{"formula": "TaMn2S6", "sg": "C2/m", "case": "sheet, 2 layers", "xc": "r²SCAN+rVV10", "density of states within about 0.2 eV of the Fermi level [states/eV per atom]": 0.374, "spin polarisation near the Fermi level [%]": -51.40, "largest spin moment on one atom [μB]": 2.822}
{"formula": "Al4NPAs2", "sg": "#25", "case": "point defect Al_i^{0}, pure-element reservoirs, 32-atom supercell", "xc": "LDA", "remark": "doubtful: it includes the strain energy of another functional's geometry", "formation energy [eV]": 1.3}
{"formula": "Hf2TaIr", "sg": "P4/mmm", "case": "Ni substituting for Ir, 1 in 8", "xc": "r2SCAN", "lattice constant a [Å]": 3.258, "lattice constant c [Å]": 6.960, "mean distance from the doped site to its 8 nearest neighbours [Å]": 2.802, "change in volume per atom [%]": -0.408}
{"formula": "MgPtSi", "sg": "#62", "case": "point defect Sn_Si, 1 out of 16", "xc": "r2SCAN", "lattice constant a [Å]": 6.567, "lattice constant b [Å]": 4.122, "lattice constant c [Å]": 7.215, "mean distance from the doped site to its 4 nearest neighbours [Å]": 2.692, "change in volume per atom [%]": 1.689}
{"formula": "Cs2BaCd2Se4", "sg": "#12", "case": "(010)-oriented surface, film thickness 6.7 Å", "xc": "HLE16", "ionization potential [eV]": 4.2}
{"formula": "majindeite (Mg2Mo3O8)", "case": "point defect Ga_Mo, 1 out of 6", "xc": "PBEsol+DMFT", "remark": "doubtful: a label or description may not fit the structure that was computed", "largest lasting moment of a d shell in the paramagnet [μB]": 0.308, "largest instantaneous moment of a d shell [μB]": 1.586}
{"formula": "Sc3NiZn2", "sg": "#12", "case": "point defect Fe_Ni, 1 out of 4", "xc": "HSE06", "density of states within about 0.4 eV of the Fermi level [states/eV per atom]": 0.499}
{"formula": "Ga7P2As2Sb3", "sg": "#8", "case": "point defect Ga_Sb^{0} (site 2 of 3), pure-element reservoirs, 28-atom supercell", "xc": "SCAN+rVV10", "remark": "doubtful: it includes the strain energy of another functional's geometry", "formation energy [eV]": 1.0}
{"formula": "CaMgGe", "sg": "#157", "case": "point defect V_Ge^{0} (next to 3 Ca and 6 Mg), pure-element reservoirs, 27-atom supercell", "xc": "PET-OMat-S (machine-learned potential)", "formation energy [eV]": 2.1}
{"formula": "aragonite calcium carbonate", "case": "(001)-oriented surface, film thickness 15.9 Å", "xc": "LDA", "ionization potential [eV]": 5.4}
{"formula": "LaIr2Al3", "sg": "#63", "case": "point defect Ir_Al^{0} (9-fold site), calculated in a cell of 24 atoms", "xc": "HSE06", "density of states within about 0.4 eV of the Fermi level [states/eV per atom]": 0.398}
{"formula": "HfPdCuGa", "sg": "#216", "xc": "LDA", "remark": "doubtful: it includes the strain energy of another functional's geometry", "formation energy [eV per atom]": -0.5}
{"formula": "Sr3SeS2", "sg": "#164", "xc": "LDA", "remark": "doubtful", "mean electron effective mass [electron masses]": 0.38}
{"formula": "AgCoCl3", "sg": "#36", "case": "ultrathin sheet, 2 layers thick", "xc": "HSE06+D3", "remark": "not the ground state", "electron affinity [eV]": 4.2}
{"formula": "Rb2TcCl2Br4", "sg": "#139", "case": "(101)-oriented surface, film thickness 17.5 Å", "xc": "LDA", "density of states within about 0.2 eV of the Fermi level [states/eV per atom]": 1.132}
{"formula": "Mg3Pt3In2", "sg": "#193", "case": "point defect Mg_In^{0}, calculated in a cell of 32 atoms", "xc": "PBEsol", "density of states within about 0.4 eV of the Fermi level [states/eV per atom]": 0.371}
{"formula": "Co3Si", "sg": "#194", "case": "point defect Ir_Si, 1 out of 6", "xc": "r²SCAN+SOC", "density of states within about 0.4 eV of the Fermi level [states/eV per atom]": 1.198}
{"formula": "PdAg", "sg": "#187", "xc": "PBEsol", "density of states within about 0.2 eV of the Fermi level [states/eV per atom]": 0.472, "mean Fermi velocity [10⁵ m/s]": 6.589}
{"formula": "Ga3AlP2As2", "sg": "#38", "case": "point defect Ge_As, 1 out of 8", "xc": "r²SCAN+rVV10+SOC", "remark": "doubtful: it includes the strain energy of another functional's geometry", "substitution energy [eV]": 1.7}
{"formula": "TiSnPtSe6", "sg": "#149", "case": "ultrathin sheet, 1-layer", "xc": "r²SCAN+rVV10", "ionization potential [eV]": 5.9}
{"formula": "hexagonal ditantalum nitride", "sg": "#162", "case": "point defect Ba_Ta, 1 out of 18", "xc": "HSE06", "density of states within about 0.4 eV of the Fermi level [states/eV per atom]": 0.267}
{"formula": "copper cadmium germanium selenide", "sg": "#7", "case": "point defect Ge_Cd^{0}, pure-element reservoirs, 32-atom supercell", "xc": "PET-OMAD-S (machine-learned potential)", "formation energy [eV]": 1.3}
{"formula": "V3Cr4", "sg": "#160", "case": "(11-20)-oriented surface, film thickness 4.0 Å", "xc": "HSE06", "density of states within about 0.2 eV of the Fermi level [states/eV per atom]": 0.913}
{"formula": "V2ZnN", "sg": "#166", "case": "(11-20)-oriented surface, film thickness 5.7 Å", "xc": "optB88-vdW", "density of states within about 0.2 eV of the Fermi level [states/eV per atom]": 0.892}